With HSE, we obtain for a substitutional manganese impurity at the silicon site in zinc-blende Si0.5Ge0.5 (an ordered alloy, charge +1, spin 1, about Td symmetry, nucleus: Mn with 4 Ge at 2.51 Å, part of the defect and with the most spin) (remark: transition-metal guests' couplings missed their lab check; may be spin-contaminated; the orbital term is left out, and may be large) a smallest-magnitude principal value of the ⁵⁵Mn hyperfine tensor of -65.0 MHz, a ⁵⁵Mn principal hyperfine coupling constant of intermediate magnitude of -65.0 MHz, a largest-magnitude principal value of the ⁵⁵Mn hyperfine tensor of -65.0 MHz and a core-polarization (CP) term of the ⁵⁵Mn isotropic HFCC of -518 MHz.